Calculated properties

Mg2Pb5S5Se2 (R3m) by r2SCAN → hole eff. mass (directional harmonic avg.) 0.198 m₀
tetragonal Nb5Se4 (I4/m) by r2SCAN+D3(BJ) → V/N 18.6 Å3/atom
cubic Re3Ir (Pm-3m), using the Mn3Ir cell parameters by SevenNet-0 (machine-learned potential) → bulk elastic modulus 1032 GPa
ReMo3SSe7 (Pm) by LDA → DOS near EF (about ±0.4 eV) 0.251 states/eV per atom
K2ZrTaO6 (Fm-3m), +2.25% biaxial strain in the (001) plane by HSE06 → DOS near EF (about ±0.2 eV) 0.466 states/eV per atom, strain-induced change in total energy 16.53 meV atom⁻¹, average in-plane stress (tensile positive) 8.146 GPa
tetragonal MnSnNi6 (P4/mmm) by r2SCAN → V/N 11.9 Å3/atom
rhombohedral In2GaAlP4 (R3m), (0001) in-plane biaxial strain of -1.6% by PBEsol → V/N 22.3 Å3/atom
tetragonal SrCaNi8Sn4 (I422) by WC (remark: doubtful: it includes the strain energy of another functional's geometry) → E_f -0.37 eV atom⁻¹
trigonal Cu2AsCl (P3m1), pressure: 4.5 GPa by SevenNet-l3i5 (machine-learned potential) → V/N 16.8 Å3/atom
tetragonal zircon BiVO4 (I41/amd), +0.75% uniaxial deformation along [001] by HSE06 → calculated Eg 3.84 eV
GaAlSTeSe (P1), P1 order with 71% unlike pairs by r2SCAN → V/N 26.8 Å3/atom
tetragonal Pb2ZnWO6 (I4/m), pressure: 3 GPa by PBEsol → calculated lowest direct bandgap 2.481 eV
trigonal InAlWS6 (P-31c) by PET-MAD-S 1.6 (machine-learned potential) → bulk elastic modulus 84 GPa
rhombohedral NaLiGeTeO6 (R3) by HSE06 → lattice constant a 5.058 Å, lattice constant c 16.00 Å, theoretical density 4.582 g cm⁻³, ⟨dNN⟩ 1.939 Å, shortest center-to-vertex distance in the Li coordination polyhedron 1.936 Å, largest Li–ligand distance in the first coordination shell 1.936 Å
monoclinic TlAlPAs (Cm) by M06 → calculated Eg 1.50 eV
triclinic PbSnTe2 (P1) by HSE06 → calculated Eg 0.60 eV
tetragonal Sc4FeAl3 (P4/mmm), (001) in-plane biaxial strain of +1.6% by PBEsol → DOS near EF (about ±0.2 eV) 0.390 states/eV per atom, average in-plane stress (tensile positive) 1.640 GPa
CCl3F3Si (C2/m) by HSE06+D3 → shortest center-to-vertex distance in the Cl coordination polyhedron 2.008 Å, largest Cl–ligand distance in the first coordination shell 2.010 Å
cubic SiH4 (I-43m) by r2SCAN+D3(BJ) (remark: doubtful: two programs disagree under rVV10) → V/N 13.2 Å3/atom
monoclinic Ag4AuIn3 (P2/m) by PBEsol → DOS near EF (about ±0.2 eV) 0.284 states/eV per atom
MoCu3 (Pmmn) by EAM (force field) (remark: doubtful: it relaxed to a cell whose proportions differ from the given one's by over 8%) → V/N 13.5 Å3/atom
tetragonal In4Ga3AlAs8 (P-4m2) by HSE06 → V/N 25.6 Å3/atom
fergusonite LuNbO4 (C2/c), using the DyNbO4 cell parameters by HISS → calculated lowest direct bandgap 6.220 eV, hole eff. mass (directional harmonic avg.) 1.649 m₀
rhombohedral CuGaSi2O6 (R3), pressure: 20 GPa by HSE06 → V/N 8.2 Å3/atom